Formula & Symmetry & System & Method & Remark & Result & experiment \\
\hline
rhombohedral NOF3 & No. 160 & - & r2SCAN+rVV10 & - & E_f -0.60 eV per atom & - \\
rhombohedral CaGa2Si2As2 & No. 166 & - & r²SCAN & - & volume 22.1 A^3/atom & - \\
tetragonal NbV3O10 & No. 139 & - & r2SCAN+rVV10 & - & volume 12.2 A^3/atom & - \\
monoclinic Ca2WO5 & No. 4 & (100) face & r2SCAN+U & - & surface energy per unit area 0.80 J/m^2 & - \\
monoclinic RbPrSe4 & No. 5 & - & r2SCAN+rVV10 & 4f levels left out & calculated band-gap energy 1.08 eV & - \\
tetragonal V2O5 & No. 85 & - & r2SCAN+U & - & high-frequency relative permittivity 5.31; minimum optical vibrational frequency 99 cm⁻¹; frequency of the highest optical mode at the Γ point (LO–TO splitting included) 1070 cm⁻¹; highest principal index of refraction 2.45; maximum principal value of the vanadium Born effective charge tensor 7.99 e & V2O5 (Pmmn): electronic permittivity = 4 \\
tetragonal ZnSb2O6 & No. 136 & - & phonons at Γ and the response to a field (r2SCAN) & - & relative permittivity ε_r (static, AMSET input) 11.7; effective polar optical phonon energy ħω_po 64 meV & - \\
monoclinic Sc2OSe2 & No. 12 & - & r2SCAN+rVV10 & - & E_f -2.58 eV per atom & - \\